Calculations on WTbB4 (Pbam) with r²SCAN yield a field gradient Vzz (W) of -9.54 ×10²¹ V/m² and a field gradient's asymmetry (W) of 0.06.
With r²SCAN, we obtain for LaZrSbO6 (P-31c) a field gradient Vzz (La) of -3.11 ×10²¹ V/m², a field gradient's asymmetry (La) of 0.00, a quadrupole coupling size (La) of 15.5 MHz, a highest NQR line (La) of 3.32 MHz, a field gradient Vzz (Zr) of 6.89 ×10²¹ V/m² and a field gradient's asymmetry (Zr) of 0.00.
Calculations on AuRb3Te (P21/m) with r²SCAN+rVV10 yield a field gradient Vzz (Te) of -5.18 ×10²¹ V/m² and a field gradient's asymmetry (Te) of 0.93.
Calculations on Zn4Zr5Sc (P4/mmm) with r²SCAN yield a field gradient Vzz (Sc) of -0.09 ×10²¹ V/m², a field gradient's asymmetry (Sc) of 0.00, a quadrupole coupling size (Sc) of 0.462 MHz and a highest NQR line (Sc) of 0.099 MHz.
With r²SCAN, we obtain for cadmium zinc thiocyanate (I-4) a field gradient Vzz (S) of 20.9 ×10²¹ V/m², a field gradient's asymmetry (S) of 0.51, a quadrupole coupling size (S) of 35.0 MHz and a highest NQR line (S) of 18.3 MHz.
Calculations on RhLuF7 (P21) with r²SCAN yield a field gradient Vzz (Lu) of 11.6 ×10²¹ V/m², a field gradient's asymmetry (Lu) of 0.50, a quadrupole coupling size (Lu) of 976 MHz, a highest NQR line (Lu) of 204 MHz, a field gradient Vzz (Rh) of -22.2 ×10²¹ V/m² and a field gradient's asymmetry (Rh) of 0.08.
With r²SCAN+rVV10, we obtain for ScTlGeCl6 (P312) a field gradient Vzz (Ge) of 0.30 ×10²¹ V/m², a field gradient's asymmetry (Ge) of 0.00, a quadrupole coupling size (Ge) of 1.43 MHz, a highest NQR line (Ge) of 0.238 MHz, a field gradient Vzz (Cl) of -6.42 ×10²¹ V/m² and a field gradient's asymmetry (Cl) of 0.38.
With r²SCAN+rVV10, we obtain for MoY2Te3O12 (Pnma) a field gradient Vzz (Y) of 5.43 ×10²¹ V/m², a field gradient's asymmetry (Y) of 0.15, a field gradient Vzz (Mo) of -7.36 ×10²¹ V/m², a field gradient's asymmetry (Mo) of 0.73, a quadrupole coupling size (Mo) of 3.92 MHz and a highest NQR line (Mo) of 1.08 MHz.
With r²SCAN, we obtain for Sc2La (C2/m) a field gradient Vzz (La) of -7.72 ×10²¹ V/m², a field gradient's asymmetry (La) of 0.53, a quadrupole coupling size (La) of 38.4 MHz and a highest NQR line (La) of 8.00 MHz.
Calculations on AuCs2PS4 (Pbcm) with r²SCAN+rVV10 yield a field gradient Vzz (P) of -2.15 ×10²¹ V/m² and a field gradient's asymmetry (P) of 0.66.
Calculations on Ca2Pd4As3 (I-4m2) with r²SCAN yield a field gradient Vzz (Ca) of 0.54 ×10²¹ V/m², a field gradient's asymmetry (Ca) of 0.27, a quadrupole coupling size (Ca) of 0.537 MHz and a highest NQR line (Ca) of 0.114 MHz.
Calculations on YSc6Te8 (Fm-3m) with r²SCAN+rVV10 yield a field gradient Vzz (Y) of 0.00 ×10²¹ V/m², a field gradient Vzz (Sc) of -0.57 ×10²¹ V/m², a field gradient's asymmetry (Sc) of 0.29, a quadrupole coupling size (Sc) of 3.02 MHz and a highest NQR line (Sc) of 0.643 MHz.
With r²SCAN, we obtain for AuPtTi2 (P4/mmm) a field gradient Vzz (Ti) of 1.55 ×10²¹ V/m², a field gradient's asymmetry (Ti) of 0.00, a quadrupole coupling size (Ti) of 9.23 MHz and a highest NQR line (Ti) of 1.98 MHz.
With r²SCAN, we obtain for Pd4Y3Ge4 (Immm) a field gradient Vzz (Pd) of -4.19 ×10²¹ V/m², a field gradient's asymmetry (Pd) of 0.23, a quadrupole coupling size (Pd) of 66.8 MHz and a highest NQR line (Pd) of 19.8 MHz.
Calculations on Nb2FeBa3O9 (C2/m) with r²SCAN+U yield a field gradient Vzz (Fe) of 18.6 ×10²¹ V/m², a field gradient's asymmetry (Fe) of 0.11, a field gradient Vzz (Nb) of 1.02 ×10²¹ V/m², a field gradient's asymmetry (Nb) of 0.03, a quadrupole coupling size (Nb) of 7.92 MHz and a highest NQR line (Nb) of 1.32 MHz.
With r²SCAN+rVV10, we obtain for C15H11Cl2NO4 (P-1) a field gradient Vzz (N) of -2.46 ×10²¹ V/m², a field gradient's asymmetry (N) of 0.01, a quadrupole coupling size (N) of 1.22 MHz and a highest NQR line (N) of 0.916 MHz.